Calculated properties

[r²SCAN] L12 Pt3Pb: ωp = 2.14 eV, root-mean-square Fermi velocity = 3.13 ×10⁵ m/s, ρ0 × λ = 37.1 ×10⁻¹⁶ Ω m²
[r2SCAN+rVV10] PbIn2Br6 (R3): number of electrons in occupied 4p states per Br atom = 5.3, VBM-referenced center of mass of the occupied Br 4p partial DOS = -2.20 eV
[r²SCAN] LiScTiO4 (#74): ⟨q_Bader⟩(Li) = 0.91 e, ⟨q_Bader⟩(Sc) = 2.07 e, ⟨q_Bader⟩(Ti) = 2.31 e, ⟨q_Bader⟩(O) = -1.32 e
[r2SCAN+rVV10] YSn2Se4 (#63): R at λ = 450 nm = 43 %, R at λ = 550 nm = 44 %, R at λ = 633 nm = 37 %, R at λ = 650 nm = 37 %